Computed values

r2SCAN run on yttrium iron boride (Y3Fe7B2) (R-3m) finished: bulk modulus = 118 GPa